We ran r2SCAN+SOC on tetragonal Mg₂Hf₂Ti (No. 139) and found that its D(E) averaged from about 0.4 eV below to about 0.4 eV above EF is 0.719 states/eV per atom.